reaction Ti(CH3NCH2)(N(CH3)2)Cl2* → Ti(N(CH3)2)Cl2* + CH3NCH2* on N/Ti-terminated TiN(100) by rev-vdW-DF2 -> Ti-C bond length in the transition state (breaking bond) 3.49 Å, rigid-slab imaginary frequency at the first-order saddle point, given as a positive number 45 cm^-1, Bader charge on the adsorbate in the transition state (net) -0.71 e, ΔZPE‡ (forward) -0.03 eV
reaction Ti(N(CH3)2)(Cp)* → Ti(N(CH3)2)* + (Cp)* on Si-terminated C49-TiSi2(021) (axes a < c < b) by rev-vdW-DF2 -> Ti-C bond length in the transition state (breaking bond) 2.70 Å, rigid-slab imaginary frequency at the first-order saddle point, given as a positive number 31 cm^-1, Bader charge on the adsorbate in the transition state (net) 0.49 e, ΔZPE‡ (forward) -0.13 eV
surface reaction Ti(C2H4)I3(a) → TiI3(a) + C2H4(a) over Al-terminated TiAl(110) (γ phase) by rev-vdW-DF2 -> Ti-C bond length in the transition state (breaking bond) 3.88 Å, rigid-slab imaginary frequency at the first-order saddle point, given as a positive number 39 cm^-1, Bader charge on the adsorbate in the transition state (net) -2.06 e, ΔZPE‡ (forward) -0.02 eV